First-principles data

tetragonal CrRh$_6$Ga (space group P4/mmm, No. 123) was studied in r2SCAN, where its nearest neighbours (Cr–Rh) equals 2.65 Å, its nearest neighbours (Rh–Rh) equals 2.65 Å and its nearest neighbours (Rh–Ga) equals 2.68 Å. orthorhombic YPtGeSi (space group Cmcm, No. 63) was studied in r2SCAN, where its nearest neighbours (Pt–Si) equals 2.41 Å, its nearest neighbours (Pt–Ge) equals 2.45 Å and its nearest neighbours (Y–Si) equals 3.17 Å. Within r2SCAN, orthorhombic Mg$_2$ZnAl (space group Pmmm, No. 47) is found to have a nearest neighbours (Mg–Mg) of 2.91 Å, a nearest neighbours (Mg–Zn) of 2.93 Å and a nearest neighbours (Zn–Al) of 2.95 Å. Within r2SCAN+rVV10, triclinic C$_{15}$H$_{13}$IN$_2$OS (space group P$\bar{1}$, No. 2) is found to have a nearest neighbours (H–N) of 1.02 Å, a nearest neighbours (C–H) of 1.08 Å, a nearest neighbours (C–O) of 1.23 Å, a nearest neighbours (C–N) of 1.34 Å, a nearest neighbours (C–C) of 1.38 Å and a nearest neighbours (C–S) of 1.67 Å.